DFT results

transition-state theory on optB88-vdW//r2SCAN+rVV10 predicts that H2 adsorbed on a full inhibitor layer of aniline (bound by aniline → C6H6N* + ½ H2; 4.5 per nm²) on bare TiN(100) (1.78 nm² cell, gas at 10 Pa) (remark: r2SCAN+rVV10 missed its lab check on layers' densities and losses) has a log10 θ_eq of the intact molecule at 250 °C, neglecting reactions of -8.4.
r2SCAN gives an In atom (bonded to 5 O at 2.07 to 2.28 Å) in non-crystalline In–Ga–Zn oxide with [In]:[Ga]:[Zn] = 4:2:3 (pristine structure from quench run 2) (remark: such values missed their lab check, which had only other elements; a learned potential made the glass) a ¹¹⁵In quadrupolar coupling constant C_Q of -293 MHz and an asymmetry η_Q of the quadrupole coupling tensor of 0.68.
r2SCAN gives Zn and Si co-doped wurtzite AlN (25% and 25% of cation sites, respectively) (zero pressure, one Al24Zn12Si12N48 SQS, single-domain state) (remark: the same calculation in r2SCAN+rVV10 missed its lab check) a piezoelectric charge constant d33 of 3.5 pm/V, a piezoelectric charge constant d31 of -1.6 pm/V, a piezoelectric charge constant d15 of -2.6 pm/V and a substrate-clamped piezoelectric response d33,f along c of 2.63 pm/V.
r2SCAN+rVV10 predicts that structurally rearranged OH-functionalized amorphous Ta2O5 that has adsorbed 4.7 HF molecules per square nanometer (cell area 1.27 nm²) (remark: a rebuilt layer, which a real surface needn't reach; from a provisional projection; one patch of a glass that a learned potential made) has an ICOHP_avg,before of retained Ta–O back bonds for surface Ta that ends up bonded to 1 added F of -6.61 eV and a ⟨ICOHP⟩ of intact Ta–O backbonds, after modification, surface Ta with 1 added F of -6.42 eV.
PBEsol on r2SCAN+rVV10 geometries gives anatase TiO2 with 1 In for Ti and 1 Cl for O in 8 formula units (lowest arrangement found, stress-free, space group P1, the ideal anatase cell's axes a ≤ b) (remark: this method missed its lab check; functionals give different forms of the anatase cell) an electronic dielectric constant along a of 5.97, a high-frequency relative permittivity ε_∞ in the b direction of 5.21 and a c-axis electronic dielectric constant of 5.49.
HSE06 (partly with r2SCAN force constants) + T-matrix and Boltzmann transport gives a C_{B} center in cubic BAs (F-43m, #216) (charge +1, defect conc. 1E20 cm-3, w/o free-carrier scattering) (remark: the same calculation in r2SCAN missed its lab check on dopants that give free carriers) a mean defect-induced phonon scattering rate at 1.5 THz of 0.0044 ns⁻¹, a mean defect-induced phonon scattering rate at 2 THz of 0.017 ns⁻¹, a mean defect-induced phonon scattering rate at 3 THz of 0.13 ns⁻¹, a mean defect-induced phonon scattering rate at 4 THz of 0.76 ns⁻¹, a mean defect-induced phonon scattering rate at 6 THz of 5.9 ns⁻¹ and a mean defect-induced phonon scattering rate at 8 THz of 5.1 ns⁻¹.
DD-PBE0 on HSE06 geometries predicts that an In_{Hf} center in monoclinic HfO2 (charge 0, spin 1/2, about C1 symmetry, nucleus: Hf with 7 O at 2.03 to 2.27 Å, 4.68 Å from the atom with the most spin) (remark: a lower, rearranged state exists) has an atomic spin population (Voronoi partitioning) of 0.002 electrons.
LDA on r2SCAN geometries gives the (111) complex stacking fault in Cu3 Pd1 (Pm-3m, #221) (1/6[11-2] translation across the fault plane) (remark: the same calculation in r2SCAN missed its lab check) a fault energy per unit area of 124 mJ/m².
LAK with a full core hole on r2SCAN geometries predicts that an O atom (neighbours In at 2.08 Å (which has 6 O), In at 2.12 Å (5 O), In at 2.17 Å (5 O)) in non-crystalline In–Ga–Zn oxide with [In]:[Ga]:[Zn] = 10:1:1 (quenched structure 4, no defects, broadening of 1 eV, energy axis shifted so the ZnO peak matches experiment) (remark: such values missed their lab check; a learned potential made the glass) has an O K-edge XAS peak position (5th of 5 peaks) of 544.1 eV.
ωB97M-V//ωB97X-D3(BJ) predicts that gaseous PbH⁻ (triplet, anion of: lead monohydride) (remark: the singlet is spin-contaminated, so the true gap is probably about twice this) has an electronic energy difference (singlet minus triplet) of 0.17 eV.
PBEsol ΔSCF on r2SCAN+rVV10 geometries gives a surface Ru atom (bonded to O and 9 Ru, and to Ga of the adsorbate; 1.1 Å below the adsorbate-free surface's top heavy atom; one of 3 alike) beside reacted GaEt3 (split into C4H10Ga (on Ru) and C2H5 (on Ru)) on Ru(0001) with a quarter monolayer of atomic oxygen adsorbed at hcp hollows in a (2×2) arrangement (surface coverage 0.99 nm⁻²) (remark: its lab check passed, but had no case like this; other products may be lower) a Ru 3d5/2 core-level binding energy relative to E_F (calibrated against one experimental peak) of 280.05 eV and a Ru 3d5/2 binding energy shift relative to the substrate peak of 0.05 eV.
rev-vdW-DF2 predicts that the reaction SiI* + H* → HI* + Si* on Ru/Si-terminated CsCl-type RuSi(110) (remark: this method missed its lab check) has a barrier height from the separately adsorbed reactants of 1.44 eV.
r2SCAN+rVV10 predicts that 2-atom Ti cluster supported on α-cristobalite SiO2(101) with a single-silanol density of 4.9 nm⁻² (remark: this method missed its lab check; reactions weren't searched for, so a lower one may exist) has an energy of the surface-bond-breaking configuration relative to the lowest-energy intact configuration of -4.07 eV.
optB88-vdW//rev-vdW-DF2 gives NH3* dissociation to NH2* and H* on Ir(111) with 1.9 preadsorbed methylcyclopentadienyl groups per nm² (A = 1.61 nm²) (remark: the same calculation in rev-vdW-DF2 missed its lab check on clean surfaces' barriers; the clean surface's cell may differ in width) a transition-state destabilization relative to the clean surface, both energies referenced to the gas (positive = less stable) of 0.16 eV.
r2SCAN+rVV10 predicts that the reaction Si-CH3 + CH3OH → Si-OCH3 + CH4 of one molecule with one Si-CH3 bond in methylated silica glass (SiCOH) with three Si atoms for every two methyl groups (simulation cell Si27C18O45H54) (for one representative 1.83 Å Si–C bond, attacked Si coordinated by 3 O and 1 C, leaving C by 3 H and 1 Si, at 109°, 111° and 112° to the breaking bond) (remark: this method missed its lab check on reaction energies; the glass is a bond-switching model) has a ΔG_r (byproduct removed to the gas phase, T = 25 °C, p_i = 1 bar for every gas) of -1.18 eV, a ΔG_r (byproduct removed to the gas phase, T = 400 °C, p_i = 1 bar for every gas) of -1.05 eV and a ΔG_r (byproduct removed to the gas phase, T = 900 °C, p_i = 1 bar for every gas) of -0.87 eV.
r2SCAN gives ZrO2 in the tetragonal P42/nmc phase with 6.25% lanthanum and 6.25% niobium substitution on the cation sublattice (polar-phase (001) in-plane lattice, ε_∥ = -2%, this phase in its lowest-energy epitaxial orientation, single quasirandom Zr28La2Nb2O64 supercell) (remark: not checked against measurements) a short lattice constant of the pseudocubic cell of 5.006 angstrom, an intermediate pseudocubic lattice parameter of 5.206 angstrom and a longest pseudocubic lattice constant of 5.268 angstrom.
PBEsol gives Zn-substituted SrTiO3 perovskite (1 Zn replacing Ti, 1 O vacancy, 8-f.u. cell) (most stable configuration found, fully relaxed cell, P1 symmetry) (remark: not checked against measurements) a lowest optical phonon frequency ω(Γ) for the 39-atom cell with no LO-TO correction of 29 cm⁻¹ and a highest zone-centre optical phonon frequency in the 39-atom cell without LO-TO splitting of 860 cm⁻¹.
HSE06 gives the O-site N dopant in amorphous InGaZnO (In/Ga/Zn = 2/3/1) (where the host O had one 1.87 Å bond to Ga and two bonds to In of 2.12 and 2.14 Å) (remark: a learned potential made the glass; not checked against measurements, and a related check on crystals missed; a single hole may be bound too weakly; one site in one model) an E_c − ε(0/1+) of 0.60 eV, an E_c − ε(1−/0) of 0.79 eV, an ε(0/1+) − E_v of 2.06 eV and an ε(1−/0) − E_v of 1.88 eV.
LAK ΔSCF on r2SCAN geometries predicts that a Ga atom (with a share of the trapped electrons; neighbours O at 1.86, 1.88 and 1.93 Å; nearest metal Zn at 2.65 Å; 1.47 Å from the defect) at an O vacancy (charge 0; the missing O was bonded to 1 Ga and 2 Zn; nearest metals Ga at 1.5 Å, Zn at 1.7 Å, Zn at 1.7 Å, Zn at 3.4 Å and Zn at 3.4 Å) in amorphous In-Ga-Zn oxide (In:Ga:Zn = 1:1:4) (remark: not checked against measurements; a learned potential made the glass) has a Ga 2p binding energy relative to the average for gallium in the defect-free film of -0.01 eV.
RPBE + dilute-defect thermodynamics with r2SCAN vibrations predicts that an Al_{i} center in Al5 Mo1 (R-3c, #167) (two Al atoms sharing one Al site (split interstitial), lowest in energy of those found) (remark: not checked against measurements) has a base-10 logarithm of the equilibrium number of defects per lattice site at 400 °C in the stoichiometric compound of -28.9, a base-10 logarithm of the equilibrium number of defects per lattice site at 400 °C in off-stoichiometric material with 0.2 at.% excess aluminum of -28.3 and a base-10 logarithm of the equilibrium number of defects per lattice site at 400 °C in off-stoichiometric material with 0.2 at.% excess molybdenum of -30.9.
unimolecular rate theory on ωB97M(2)//PBE0-D3(BJ) gives gaseous NCCHO (10 Pa in 100 Pa N2) (remark: the same calculation in ωB97M-V missed its lab check on main-group rates; faster routes may be missing) a log10 of the total first-order rate constant for one-step unimolecular decomposition, in s⁻¹, at 100 °C of -24.5, a log10 of the total first-order rate constant for one-step unimolecular decomposition, in s⁻¹, at 200 °C of -16.6, a log10 of the total first-order rate constant for one-step unimolecular decomposition, in s⁻¹, at 300 °C of -11.6, a log10 of the total first-order rate constant for one-step unimolecular decomposition, in s⁻¹, at 400 °C of -8.1 and a T at which k_uni,tot = 0.01 s⁻¹ (one-step decomposition) of 710 °C.
r2SCAN + harmonic transition-state theory gives vacant O site near the boundary between non-crystalline HfO2 and non-crystalline In2O3 (0.6 Å into the amorphous In2O3 from interface 1, total charge +2, reaction: H in the O vacancy + H on a nearby anion → the vacancy + H2) (remark: one path at one site in one model; only H's modes are counted; no tunnelling; not checked against measurements) a k_H/k_D for the reverse reaction at 125 °C of 2.0 and a k_H/k_D for the reverse reaction at 400 °C of 1.9.
rev-vdW-DF2 predicts that the dissociation of adsorbed CH3NC(CH3)(O)NCH3 into adsorbed N,N'-dimethylacetamidinate and O on Cu(111) (Me-amd: N,N'-dimethylacetamidinate) (remark: this method missed its lab check) has a forward activation barrier from the adsorbed reactant of 0.19 eV.
r2SCAN predicts that C on Si's site in 4H-SiC (P63mc) (4H polytype, charge 0, C3v symmetry, local vibrational mode: the 2nd highest of 3, 2-fold degenerate, in a phonon gap) (remark: its lab check passed, but had no case like this) has a harmonic isotopic shift Δν relative to ¹²C on ¹³C labeling of the defect's C atom of -3.8 cm⁻¹.